{"compound": "adsorbate-free Ge(100) with buckled Ge-Ge dimers in a p(2×2) arrangement", "system": "surface Ge atom (bonded to 3 Ge, and to S of the adsorbate; 0.6 Å below the adsorbate-free surface's top heavy atom) beside intact adsorbed BuSH, coverage 0.78 per nm²", "method": "r2SCAN+rVV10", "shortest bond length Ge-Ge [Å]": 2.47, "longest bond length Ge-Ge [Å]": 2.58, "bond length Ge-S (to the adsorbate) [Å]": 2.47}